Simulation summary

According to r²SCAN, Ce₂RhSi₃ [#191] has an enthalpy of formation of -0.96 eV atom⁻¹.
At the r2SCAN+U+rVV10 level, MnSn₃Br₆Cl₂ [#12] shows an enthalpy of formation of -0.96 eV atom⁻¹.